{"compound": "AlGa2N2As", "space_group": "I-4m2", "method": "PBE+D3(BJ)", "near-Fermi-level density of states (DOS, window half-width ≈ 0.2 eV) [states/eV per atom]": 0.063}
{"compound": "TaNb4CN4", "space_group": "P3m1", "method": "PW91", "near-Fermi-level density of states (DOS, window half-width ≈ 0.2 eV) [states/eV per atom]": 0.301}
{"compound": "TaNbS5", "space_group": "Amm2, orthorhombic", "system": "P = 1.5 GPa", "method": "PBE", "near-Fermi-level density of states (DOS, window half-width ≈ 0.2 eV) [states/eV per atom]": 0.570}
{"compound": "FeCoPtNi", "space_group": "Pmm2, orthorhombic", "system": "ε_[010] = +0.8%, uniaxial", "method": "vdW-DF-C09", "near-Fermi-level density of states (DOS, window half-width ≈ 0.2 eV) [states/eV per atom]": 1.034, "average vF [10⁵ m/s]": 2.762, "degree of spin polarisation around EF [%]": -60.38, "largest atomic spin magnetic moment [Bohr magnetons]": 2.724}
{"compound": "MnVAsP", "space_group": "P3m1, trigonal", "method": "WC", "near-Fermi-level density of states (DOS, window half-width ≈ 0.2 eV) [states/eV per atom]": 0.712, "average vF [10⁵ m/s]": 2.270, "degree of spin polarisation around EF [%]": -4.03, "largest atomic spin magnetic moment [Bohr magnetons]": 1.824}
{"compound": "BiTaN2Cl2", "space_group": "Cmmm, orthorhombic", "method": "RPBE", "remark": "doubtful: the k-mesh, or the interpolation on it, may be too coarse", "near-Fermi-level density of states (DOS, window half-width ≈ 0.2 eV) [states/eV per atom]": 0.208}
{"compound": "germanium (Ge)", "system": "atomically thin sheet", "method": "PBE", "near-Fermi-level density of states (DOS, window half-width ≈ 0.2 eV) [states/eV per atom]": 0.150, "mean in-plane stiffness (2D Young's modulus) [N/m]": 49.13}
{"compound": "IrWO5", "space_group": "Amm2, orthorhombic", "method": "r2SCAN", "near-Fermi-level density of states (DOS, window half-width ≈ 0.2 eV) [states/eV per atom]": 0.229}